Simulation summary

C4H4GaI3N2 (space group P-1), -1.2% biaxial strain in the (010) plane by r2SCAN+D3(BJ) -> calculated smallest direct gap 2.522 eV
Mn2Ba2O5 (space group #123) by r2SCAN-L (remark: not the ground state) -> density of states within about 0.2 eV of the Fermi level 0.245 states/eV per atom, spin polarisation near the Fermi level 71.97 %, largest spin moment on one atom 3.532 μB
MoRb2OCl5 (space group #107) by HLE17 -> largest spin moment on one atom 0.981 μB
C20H12F2N4O4 (space group #15), biaxially strained by +1% in the (100) plane by HSE06+D3(BJ) -> calculated band gap 2.5 eV
Hg3Mg4S6Se (space group #160) by HSE06 -> lattice constant a 4.118 Å, lattice constant c 70.25 Å, density 4.686 g/cm³, mean distance to the nearest neighbour 2.486 Å
Al6Se5S (space group #156) by r2SCAN+D3(BJ) -> electron effective mass 0.49 electron masses
ordered Sr2Mg0.5Zn0.5Sb2 (space group #8) by r²SCAN -> electron effective mass 0.30 electron masses
Cr3K2CsTe6 (space group #12), ↑↓↑↓ spin stacking of (100) planes by r²SCAN -> density 5.071 g/cm³, mean distance to the nearest neighbour 2.975 Å
BaAu2HfSe4 (space group I222) by r²SCAN -> transverse speed of sound in a polycrystal 1.109 km/s, elastic Debye temperature 120.7 K
Cu2CsP (space group #141), external pressure of 1 GPa by HSE06 -> calculated smallest direct gap 1.976 eV
MnSrAs2 (space group #139), external pressure of 1.5 GPa by HISS -> largest spin moment on one atom 4.033 μB
VIr3Ga2 (space group P4/mmm), at 5 GPa by PBEsol -> elastic constant C44 129.3 GPa, Poisson's ratio (Hill average) 0.323, longitudinal speed of sound in a polycrystal 5.251 km/s, transverse speed of sound in a polycrystal 2.683 km/s, elastic Debye temperature 376.7 K
LaYNa2O4 (space group #10) by PBEsol -> volume 15 Å³ per atom
ordered BiTeI0.5Cl0.5 (space group #156) by r2SCAN+D3(BJ) -> volume 36 Å³ per atom
ordered Hg0.2Cd0.8Se0.4Te0.6 (space group #160), in the unit cell of HgZn4Se2Te3 by HSE06 -> mean distance to the nearest neighbour 2.612 Å, mean distance from the Cd site to its 4 nearest neighbours 2.623 Å
Sn3TlY12 (space group #123) by SevenNet-0 (machine-learned potential) -> elastic constant C44 13.79 GPa, Poisson's ratio (Hill average) 0.420